According to PBE0-D3(BJ) on r²SCAN+rVV10 geometries, the reaction La-O + NH3 → La-NH2 + H-O of one molecule with one La-O bond in La₂Hf₂O₇ (amorphous) (one representative site: d(La–O) = 2.55 Å, attacked La neighbors 8 O, leaving O neighbors 1 Hf + 3 La, ∠La–O–X = 101°, 111°, 115° from this bond) (remark: a learned potential made the glass; the attacked bond doesn't fully break; a higher saddle may lie on the way) has a computed E_LUMO − E_HOMO at Γ for the TS cell of 5.85 eV.
According to B3LYP-D4/C-PCM, the aqueous cleavage of the Si-Si bond of SiF₃-SiF₃ (a cluster model of silicon) by water (in neat water with 3 additional explicit waters, associative route) (remark: this method missed its lab check) has a ΔG at 25 °C from the lower to the upper of the two points defining the ωB97M-V barrier of 45.3 kJ mol⁻¹.
According to HSE, the adsorbed Ti atom on suspended monolayer SnSe with the puckered, black-phosphorus-like structure (remark: the same atoms are lower as another defect; such sites, shapes and spins missed their lab check) has a μ_spin, net, at charge -1 of 1 μB, a dNN(Ti–Se), q = -1 of 2.36 Å, a Δz of Ti above the outermost atomic plane (q = -1) of 0.17 Å, an atomic charge of Ti by Bader partitioning, total charge -1 of 1.30 e, a μ_spin, net, at charge -2 of 2 μB and a dNN(Ti–Se), q = -2 of 2.54 Å.
According to LAK on r²SCAN geometries, an In atom (bonded to 6 O; 3.77 Å from the defect) at an O vacancy with one H 4.4 Å away (charge +1; as H on metal; the missing O was bonded to 2 Ga and 1 Zn; the metals nearest to the vacant site are Ga at 1.8 Å, Ga at 2.0 Å, Zn at 2.7 Å, Zn at 2.9 Å and Zn at 3.2 Å) in a-InGaZnO₄ (cooling rate 3 K/ps) (remark: such values missed their lab check, which had only other elements; a learned potential made the glass) has a ¹¹⁵In NQCC (C_Q) of -198 MHz.
According to r²SCAN on HSE06 geometries, Os_{Ga} in beta-Ga₂O₃ [C2/m, no. 12] (charge +1, spin 1, on the Ga site with 6 O at a mean 2.00 Å, about Cs symmetry, nucleus: Ga with 4 O at 1.82 to 1.88 Å, 3.38 Å from the atom with the most spin, mean of 2 alike) (remark: the sign means little, as η is near 1) has a ⁶⁹Ga quadrupole coupling constant of -22.2 MHz.
At the HSE level, a Si dangling bond (backed by two Si and one Ge, a model of the Pb1 centre) with N in place of the Si near the interface of SiO₂ on Si₀.₇₅Ge₀.₂₅(001) pseudomorphic to Si (in the Si₀.₇₅Ge₀.₂₅, 1.0 Å away from interface 1) (remark: one site in one model; not checked against measurements) shows a passivation reaction energy (negative if exothermic) exchanging atoms with N2 molecules and Si (Fermi level at mid-gap of Si0.75Ge0.25) of -1.49 eV.
According to ωB97X-D3(BJ), gaseous HfH3I has a μ_tot of 0.13 D.
According to LAK with a full core hole on r²SCAN geometries, an O atom (neighbours Ga at 1.87 Å (which has 4 O), Ga at 1.92 Å (4 O), Ga at 2.12 Å (5 O); 3.95 Å from the defect) at an O vacancy (charge +2; the missing O was bonded to 1 In and 2 Ga; nearest metals Ga at 2.4 Å, In at 2.5 Å, Ga at 2.9 Å, Ga at 2.9 Å and Ga at 3.3 Å) in amorphous mixed oxide of indium, gallium and zinc in the atomic proportions 1:4:1 (remark: such values missed their lab check; a learned potential made the glass) has an O K-edge XAS onset shift vs. the same atom in the defect-free structure of -0.77 eV and an O K-edge absorption centroid shift relative to the same atom without the defect of -0.25 eV.
At the HSE06 on r²SCAN+rVV10 geometries level, ZnO with 8.33% cation-site Be doping in the layered-hexagonal (h-BN-type) phase, layers held planar (wz (0001) in-plane lattice, ε∥ = 0%, 1 SQS, Zn₄₄Be₄O₄₈) (remark: this method missed its lab check) shows a computed energy gap (counting any defect levels) of 3.01 eV.
At the LAK on r²SCAN geometries level, a Ga atom (bonded to 5 O; 3.92 Å from the defect) at an O vacancy holding one H (charge -1; as H on metal; the missing O was bonded to 1 In and 2 Ga; nearest metals Ga at 1.4 Å, Ga at 1.6 Å, In at 2.4 Å, Ga at 2.9 Å and Ga at 3.4 Å) in amorphous In-Ga oxide (In:Ga = 1:5) (remark: such values missed their lab check; a learned potential made the glass; metals trap two of the electrons, and in HSE06 such forms are almost never as stable as charge +1) shows a C_Q (e²qQ/h) of ⁷¹Ga of -10.9 MHz.
According to HSE, Liᵢ in rhombohedral BaTiO₃ has a minimum Li–O interatomic distance in charge state +1 of 1.92 Å and a minimum Li–O interatomic distance in charge state 0 of 1.92 Å.
According to HSE, As migration by the interstitial mechanism in zinc-blende ZnS [F-43m] (path: the lowest for long-range travel, charge -1) (remark: not checked against measurements) has a diffusion barrier of 0.54 eV.
At the HSE level, the (Ba_{Hf} + V_{O}) complex in monoclinic HfO₂ [P2₁/c, no. 14] (most stable geometry for each charge state) (remark: not checked against measurements) shows a formation energy relative to the unstrained crystal at -1.5% hydrostatic volume strain, defect charge 0 of 164 meV, a formation energy relative to the unstrained crystal at +1.5% hydrostatic volume strain, defect charge 0 of -198 meV, a change in defect formation energy at -2% biaxial strain in the (001) plane for charge state 0 of 402 meV, a change in defect formation energy at +2% biaxial strain in the (001) plane for charge state 0 of -451 meV, a ΔE^f (q = 0, σ ∥ [100], ε = -1%) of 2 meV and a ΔE^f (q = 0, σ ∥ [100], ε = +1%) of -24 meV.
At the PBEsol on rescaled r²SCAN geometries level, the Si-C pair (Si on Ru's site and interstitial C) in Ru [P63/mmc] (96-site supercell, 3.37 Å apart, sharing 3 host neighbours, C beside 6 Ru) (remark: not checked against measurements; the interaction reaches far, so further shells and periodic images may matter) shows a binding energy (positive for attraction) of 0.106 eV.
According to HSE06 ΔSCF on r²SCAN geometries, an O atom (neighbours Ga at 1.91 Å (which has 5 O), In at 2.07 Å (5 O), In at 2.17 Å (5 O); 2.17 Å from the defect) at an O vacancy (charge 0; the missing O was bonded to 3 In and 1 Ga; nearest metals In at 1.8 Å, In at 2.0 Å, Ga at 2.1 Å, In at 2.7 Å and Ga at 3.7 Å) in In-Ga-O in the amorphous phase (In:Ga at. ratio 3:1) (remark: not checked against measurements; a learned potential made the glass; it may ionize in a larger cell) has an O 1s core-level binding energy shift relative to the O average in the defect-free film of 0.15 eV.
According to HSE06 ΔSCF on r²SCAN+rVV10 geometries, a surface O atom (bonded to 4 Zn; level with the adsorbate-free surface's top heavy atom) beside reacted ClF3 (split into ClF2 (on O and Zn) and F (on Zn)) on pristine (101̄0)-oriented slab of wurtzite-phase ZnO (adsorbed at a surface density of 0.75 × 10¹⁴ per cm²) (remark: its lab check passed, but had no case like this; other products may be lower) has an EB(O 1s) (adsorbate-free surface E_vac = 0, calibrated to one experimental line) of 534.91 eV and a ΔBE(O 1s) vs. the substrate peak of -0.46 eV.
At the GGA-PBEsol level, ZnO with 25% cation-site Be doping in the layered-hexagonal (h-BN-type) phase, layers held planar (wz (0001) in-plane lattice, ε∥ = 0%, 1 SQS, Zn₃₆Be₁₂O₄₈) (remark: not checked against measurements) shows an a of 3.092 Å and a unit-cell parameter c of 5.066 Å.
At the r²SCAN ΔSCF level, an O atom (of a hydroxyl; neighbours Ga at 2.00 Å (which has 5 O), Ga at 2.14 Å (5 O), Zn at 2.15 Å (4 O); H at 0.976 Å; 0.98 Å from the defect) at interstitial H (charge -1; as a hydroxyl; nearest metals Ga at 2.5 Å, Zn at 2.6 Å, Ga at 2.7 Å, Zn at 2.7 Å and Zn at 2.9 Å) in Ga-Zn-O in the amorphous phase (Ga:Zn at. ratio 2:1) (remark: a learned potential made the glass; metals trap two of the electrons; includes a lasting rearrangement of the glass; without the cell's charged background, about 0.2 eV higher per unit of positive charge) shows an O 1s core-level binding energy shift relative to the O average in the defect-free film of 0.48 eV.
According to HSE06 ΔSCF on r²SCAN+rVV10 geometries, a Si atom (in a molecule with no bond to the surface; bonded to 4 O) of intact adsorbed Si(OEt)4 on β-Si₃N₄(0001) surface with 6.0 NH₂ and 6.0 NH groups per nm² (adsorbed at a surface density of 0.67 × 10¹⁴ per cm²) (remark: its lab check passed, but had no case like this) has an EB(Si 2p3/2) (adsorbate-free surface E_vac = 0, calibrated to one experimental line) of 106.93 eV and a ΔBE(Si 2p3/2) vs. the substrate peak of 2.26 eV.
At the r²SCAN+rVV10 level, the reaction La-O + NH3 → La-NH2 + H-O of one molecule with one La-O bond in La₂O₃ (amorphous) (for a single typical 2.36 Å bond, target La 6-fold coordinated by O, leaving O 4-fold by La at 100°, 120° and 133° to the bond) (remark: barely checked against measurements; a learned potential made the glass; other bonds change too; probably about 0.2 eV too low, to judge by coupled cluster on molecules; the search is unsure in glasses with a metal; the attacked bond doesn't fully break; a higher saddle may lie on the way) shows a transition state energy ETS (referenced to the free gas and pristine glass) of 0.99 eV.
According to r²SCAN+rVV10, the reaction Ge-Se + H2O → Ge-OH + H-Se of one molecule with one Ge-Se bond in amorphous GeSe2 (at one 2.4 Å bond picked for a low product, with the attacked Ge bonded to 4 Se, and the leaving Se to 1 Se and 1 Ge at an angle of 108° to the bond, with the molecule beside it, before it reacts) (remark: a learned potential made the glass) has a separation between the Ge under attack and the departing Se of 2.41 Å, a Ge–O distance (attacked atom to the molecule's O) of 5.30 Å, an interatomic distance between the reacting molecule's O and the migrating H of 0.98 Å and a d(Se_leaving–H_transferred) of 4.99 Å.
According to r²SCAN+rVV10, antipolar orthorhombic (Pbca) Hf0.5Zr0.5O2 with Er on 6.25% of the cation sites and compensating vacancies on 1.56% of the O sites (clamped to the polar phase's (001) plane at 0% biaxial strain, in its own lowest orientation, one quasi-random Hf15Zr15Er2O63 cell) has an effective number of nearest neighbors of O of 3.4 and a mean bond length at O sites of 2.145 Å.
At the HSE06 on r²SCAN geometries level, an In atom (with a share of the trapped electrons; neighbours O at 2.12, 2.17 and 2.19 Å; nearest metal In at 3.19 Å; 2.94 Å from the defect) at interstitial H (charge -1; as a hydroxyl; nearest metals In at 2.6 Å, In at 2.7 Å, In at 2.7 Å, In at 2.9 Å and In at 3.5 Å) in a-In₂O₃ (remark: such values missed their lab check, which had only other elements; a learned potential made the glass; it may ionize in a larger cell; metals trap two of the electrons, and in HSE06 such forms are almost never as stable as charge +1; includes a lasting rearrangement of the glass) shows a ¹¹⁵In NQCC (C_Q) of 263 MHz and an EFG asymmetry parameter η of 0.19.
At the rev-vdW-DF2//r²SCAN+rVV10 level, the reaction NH3 → NH2* + H* (dissociative adsorption) on unpassivated Ta(110) surface (A = 1.23 nm² per surface cell) (remark: not checked against measurements) shows a ΔE_ads before reaction (negative if bound) of -1.06 eV and a ΔE_rxn from the separated reactants to the product of -2.35 eV.